crystal  case  method  remark  local moment on the Be atom at its resting site [Bohr magnetons]  shortest interatomic distance from Be after relaxation [Å]
Be interstitial in a-Ru50Ta50  inserted into the largest voids, then relaxed, average over sites  DFT-r2SCAN  a learned potential made the glass  0  2.25